Simulation summary

Task: estimate the DFT-r2SCAN result for largely disordered LaW deposited on amorphous alumina, interfacial oxygen 4.5 nm⁻² (remark: a learned potential made the glass; this method failed its lab check).
Answer: Φ_m,eff 2.974 eV

Q: What does DFT-r2SCAN give for SiO2 layer on 4H-SiC(0001) with Si replaced by Ge at the interface (0.58×10¹⁴ per cm²) (remark: an idealized interface; this method failed its lab check)?
A: The E_interface − E_bulk(4H-SiC) of the dopant is -0.12 eV and the ΔV_dopant (electron energy, SiO2 − SiC) is 0.00 eV.

Q: What does DFT-r2SCAN give for the amorphous P0.9B0.1O2.4/4H-SiC heterojunction (remark: a learned potential made the glass)?
A: The mass density of the insulator is 1.824 g/cc and the ε_inf (insulator) is 1.927.

Q: What does a dielectric-dependent hybrid with spin–orbit coupling give for the K0.5Ag0.5TaO3/K0.5Na0.5TaO3 heterojunction, pseudomorphic on KTaO3(001) (remark: this method failed a lab check: barrier for electrons)?
A: The conduction band offset E_c(second layer) − E_c(first layer) is 0.028 eV.

Task: estimate the r2SCAN+rVV10 result for P-62m Pd2Si(10-10) on R-3m CaCN2(11-20) (remark: this method failed a lab check: work of separation).
Answer: ideal work of separation (W_sep) 0.94 J/m2

Q: What does DFT-r2SCAN give for Co3Si deposited on amorphous hafnium oxide (remark: a learned potential made the glass; this method failed a lab check: effective work function on HfO₂)?
A: The Φ_m,eff is 4.351 eV.

Task: estimate the DFT-r2SCAN result for Er3Si5 on Si(111), with segregated Ge.
Answer: interfacial energy γ 0.33 J/m2

Q: What does r2SCAN+rVV10 give for barium hexafluorostannate (11-20) with a β-MoTe2(001) overlayer?
A: The shortest film–substrate distance is 3.04 Å and the interfacial dipole is -0.14 eV.

Q: What does r2SCAN+rVV10 with HSE06 band edges give for Ag(111) on ScPO4(100) (zircon structure)?
A: The E_c − E_F at the interface is 1.98 eV.

Task: estimate the r2SCAN+rVV10 with HSE06 band edges result for a film of NbRu(111) on strontium cyanamide (01-12) (remark: this method failed a lab check: a barrier's change between two metals on one substrate).
Answer: E_c − E_F at the interface 1.22 eV and E_F − E_v at the interface 3.18 eV

Task: estimate the DFT-r2SCAN result for the Se impurity in Mo at T = 750 K.
Answer: Gibbs free energy of grain boundary segregation -1.430 eV, E_seg at the most stable site -1.948 eV and solute misfit volume -0.673 Å3

Q: What does r2SCAN+rVV10 with HSE06 band edges give for a film of diplatinum silicide (101) on strontium metasilicate (11-1) (remark: this method failed a lab check: a barrier's change between two metals on one substrate)?
A: The E_c − E_F at the interface is 2.76 eV and the E_F − E_v at the interface is 3.70 eV.

Q: What does r2SCAN+rVV10 with HSE06 band edges give for cubic zinc sulfide (110) grown on terbium oxytelluride (101) (remark: 4f levels left out)?
A: The valence band offset E_v(film) − E_v(substrate) is -1.40 eV and the conduction band offset E_c(film) − E_c(substrate) is 0.24 eV.

Q: What does DFT-r2SCAN give for the silicon(110)–α-FeSi2 interface, with Sc segregated at the interface?
A: The interfacial energy γ is 0.58 J/m2.

Q: What does r2SCAN+rVV10 give for Pm-3m CoAl(110) on I-42d CuGaS2(101) (remark: this method failed a lab check: work of separation)?
A: The ideal work of separation (W_sep) is 1.60 J/m2.

Q: What does r2SCAN+rVV10 with HSE06 band edges give for rhombohedral gallium oxide (10-11) grown on barium nickelate (11-20)?
A: The valence band offset E_v(film) − E_v(substrate) is -0.40 eV and the conduction band offset E_c(film) − E_c(substrate) is 1.03 eV.

Task: estimate the r2SCAN+rVV10 with HSE06 band edges result for a film of titanium disilicide (111) (Fddd) on BaMg2As2(0001) (remark: this method failed a lab check: a barrier's change between two metals on one substrate).
Answer: E_c − E_F at the interface 0.50 eV and E_F − E_v at the interface 1.08 eV

Task: estimate the r2SCAN+rVV10 result for barium(110) deposited on zirconium nitride (001) (rock salt type).
Answer: separation work 0.88 J/m2, work of adhesion (capped at twice the metal surface energy) 0.80 J/m2, wetting angle 0 ° and interface distance d_int 2.98 Å

Q: What does r2SCAN+rVV10 give for P63/mmc AuSn(10-11) on P-3m1 PtS2(0001)?
A: The shortest film–substrate distance is 2.42 Å and the interfacial dipole is -0.57 eV.

Q: What does r2SCAN with HSE06 band edges give for the c-BN(110)–MgEr interface (remark: this method failed its lab check; 4f levels left out)?
A: The E_c − E_F at the interface is 3.19 eV and the E_F − E_v at the interface is 2.59 eV.

Q: What does r2SCAN+rVV10 with HSE06 band edges give for a film of molybdenum(110) on calcium metaantimonate (11-20) (remark: this method failed a lab check: a barrier's change between two metals on one substrate)?
A: The E_c − E_F at the interface is 0.43 eV and the E_F − E_v at the interface is 4.37 eV.

Task: estimate the r2SCAN+rVV10 with HSE06 band edges result for rhombohedral alumina(0001) grown on cubic cadmium sulfide (111)A.
Answer: valence band offset E_v(film) − E_v(substrate) -1.37 eV and conduction band offset E_c(film) − E_c(substrate) 4.71 eV

Task: estimate the r2SCAN with HSE06's opening result for amorphous SiO2/largely crystalline HfO2 with an oxide layer of Zr (dose 3.6×10¹⁴ cations/cm²) (remark: a learned potential made the glass; this method failed its lab check).
Answer: calculated slab band gap 5.098 eV

Q: What does r2SCAN+rVV10 give for P63/mmc MoTe2(0001) on R-3 NaBiO3(0001)?
A: The ideal work of separation (W_sep) is 0.27 J/m2, the shortest film–substrate distance is 3.04 Å and the interfacial dipole is 0.48 eV.

Q: What does r2SCAN+rVV10 give for silver(001) deposited on silica(110) (rutile structure) (remark: this method failed a lab check: a work of adhesion's change between two substrates)?
A: The separation work is 0.82 J/m2, the work of adhesion (capped at twice the metal surface energy) is 0.82 J/m2 and the wetting angle is 112 °.
Experimentally, Ag on SiO2 has a work of adhesion of 0.174 J/m² (1373 K, liquid metal, in He-5%H2, sessile drop).

Q: What does r2SCAN+rVV10 give for sodium arsenide (0001) with a ruthenium aluminide (111) overlayer (remark: this method failed a lab check: work of separation)?
A: The ideal work of separation (W_sep) is 1.73 J/m2.

Task: estimate the r2SCAN+rVV10 result for tetragonal lead titanate (100) with a LaCd(110) overlayer (remark: this method failed a lab check: work of separation).
Answer: ideal work of separation (W_sep) 2.38 J/m2

Q: What does r2SCAN+rVV10 give for copper(111) deposited on indium oxide (11−20) (corundum structure) (remark: this method failed a lab check: a work of adhesion's change between two substrates)?
A: The separation work is 1.53 J/m2, the work of adhesion (capped at twice the metal surface energy) is 1.53 J/m2 and the wetting angle is 100 °.

Task: estimate the r2SCAN+rVV10 result for P63/mmc Ti(10-10) on I41/a NbO2(100) (remark: this method failed a lab check: work of separation).
Answer: ideal work of separation (W_sep) 4.00 J/m2

Q: What does r2SCAN+rVV10 with HSE06 band edges give for platinum(001) deposited on titanium dioxide (001) (anatase structure)?
A: The E_c − E_F at the interface is 0.81 eV.
In the lab, Pt on TiO2 shows a Schottky barrier for electrons of 0.73 eV (8 nm thin film, I-V).

Q: What does r2SCAN+rVV10 give for K2MgH4(001) with a MgMoN2(10-12) overlayer?
A: The ideal work of separation (W_sep) is 0.36 J/m2, the shortest film–substrate distance is 2.93 Å and the interfacial dipole is 1.07 eV.

Task: estimate the r2SCAN with HSE06 band edges result for the β-Ga2O3(100)–Fe5Si3 interface (remark: this method failed its lab check).
Answer: E_c − E_F at the interface 0.09 eV and E_F − E_v at the interface 4.10 eV